Calculated properties

HSE06 ΔSCF on r2SCAN+rVV10 geometries run on amorphous SiO2 with 4.1 OH per nm², N atom (in C6H16NSi; bonded to 2 C and Si; accepting an H bond from O) of reacted SiH3(NiPr2) (split into C6H16NSi (on O) and H (on Si)), coverage 0.69 per nm² (remark: not checked against measurements; one small patch, and a learned potential made the glass; the surface is metastable, as it has a lower form; other products may be lower) finished: core-level N 1s binding-energy shift (relative to N bonded to 2 C and Si in gaseous SiH3(NiPr2)) = 0.69 eV
r2SCAN run on amorphous InGaZnO4 (cooled at 270 K/ps), O atom (bonded to 2 In and 1 Zn; 3.09 Å from the defect) at interstitial H (charge +1; as a hydroxyl; nearest metals Ga at 2.5 Å, Zn at 2.5 Å, Ga at 2.7 Å, Ga at 3.4 Å and In at 3.4 Å) (remark: such values missed their lab check; a learned potential made the glass) finished: quadrupole coupling C_Q of ¹⁷O = 3.31 MHz, field-gradient asymmetry η = 0.27
rev-vdW-DF2 run on BHF₂/Mo(110) adsorption system finished: shortest bond from adsorbate F to surface Mo = 2.41 Å, shortest bond from adsorbate B to surface Mo = 2.29 Å, shortest bond from adsorbate H to surface Mo = 1.91 Å, F-B bond length within the adsorbate = 1.41 Å, B-H bond length within the adsorbate = 1.32 Å
rev-vdW-DF2 run on clean Si(001)-2×1, band of the Si-H stretch of SiH bonded to three Si (one mode per cell) at the reacting site after the step SiH3CH3(g) → SiH2CH3* + H* (at neighbouring atoms of two dimers in one row (bare Si and bare Ge)), 2.4 nm² cell (remark: not checked against measurements; the product may have lower forms) finished: infrared intensity (per cell, field normal to the surface) = 12 km/mol
LDA on r2SCAN+rVV10 geometries run on free-standing HfO₂ slab (parent phase: polar orthorhombic Pca21, orientation: (011), cation layers: 8), polar axis along c, 1 O per surface replaced by 2 Cl each, per 37 Å² cell (remark: not checked against measurements) finished: energy of the crystal that it was cut from relative to the bulk monoclinic (P21/c) phase = 48.6 meV per cation